First-principles data

compound	system	theory	minimum adsorbate–surface O–Mo distance [Å]	length of the C–H bond in the adsorbed state [Å]	C-C bond length of the adsorbed species [Å]	length of the C–O bond in the adsorbed state [Å]
CH$_3$CH$_2$O* on Mo(110) with C5H5 preadsorbed at 2.3 nm⁻²	1.75 nm² cell	rev-vdW-DF2	2.15	1.10	1.51	1.44